We ran rev-vdW-DF2//r²SCAN+rVV10 on the etch step (*O)2Si(CH3)2 + HF(g) → (*O)SiF(CH3)2 + *OH (HF breaking the Si-O back bond) on amorphous SiO₂ surface bearing 4.1 Si-CH₃ groups per square nanometer (at the Si that starts bonded to O at 1.64, O at 1.65, C at 1.84 and C at 1.85 Å, whose 1.65 Å bond breaks, 1.45 nm² cell) (remark: not checked against measurements; one patch of a glass that a learned potential made; one site of one small amorphous model) and found that its ΔE_ads prior to reaction (< 0 when bound) is -0.42 eV and its energy of reaction from isolated reactants to product at the most favorable site sampled is -1.27 eV. When the etch step (*Si)2(*SiBr)SiBr + H(g) → Si-H-Si, with the radical bridging the two atoms whose bond has parted (H• breaking the Si-Si back bond) on Si(100)-(2×1):Br with one Br on each dimer atom (1.18 nm² cell) is calculated with rev-vdW-DF2//r²SCAN+rVV10 (remark: not checked against measurements), the ΔE_ads before reaction (negative if bound) is -0.08 eV and the reaction energy from the separated reactants to the product is -0.95 eV.